Calculated properties

- NbFeNiGa (I-4m2, No. 119), neutral Ni vacancy, 32-atom cell, from the pure elements: mBEEF (remark: doubtful: it includes the strain energy of another functional's geometry) formation energy 1.45 eV
- MgCd2Zn3O6 (Pm), neutral Zn-on-Cd antisite (site 1 of 2), 24-atom cell, from the pure elements: r²SCAN formation energy -1.04 eV